First-principles data

Formula	Symmetry	System	Functional	Result	measured
ZnSnS2	P4/nmm	at 2 GPa	r²SCAN+SOC	DOS within ~0.2 eV of E_F 0.166 states/eV per atom	-
C2NbTa	R-3m, rhombohedral	-	PET-OMat-S (machine-learned potential)	lowest ω_opt(Γ) (< 0 if imaginary) 92.93 cm^-1	-
Cu2O6TiW	R3, rhombohedral	under 6 GPa	DFT (PBEsol)	volume 10.2 Å3/atom	-
orthorhombic Ag2SO4	Fddd	-	SevenNet-0+D3(BJ) (machine-learned potential)	E_form -0.93 eV atom⁻¹	formation enthalpy -715 kJ/mol (orthorhombic, 298 K)